Computed values

germanium(II) sulfide [P2₁/m], n-type carriers by r2SCAN with spin–orbit coupling (remark: The undoped crystal's own electrons and holes change the coefficient by 10 μV/K or more up to 10¹⁹ per cm³ at 600 K and up to 10¹⁹ at 900 K, and the second set's often at heavier doping and lower temperature too. Those values hang on the gap, and on giving electrons and holes the same relaxation time. r2SCAN usually makes a gap too narrow. HSE06 gives these bands a gap of 0.47 eV) -> thermoelectric power at 900 K and a carrier density of 1e+18 cm⁻³ -22 uV/K, thermoelectric power at 900 K and a carrier density of 1e+19 cm⁻³ -143 uV/K, thermoelectric power at 900 K and a carrier density of 1e+20 cm⁻³ -128 uV/K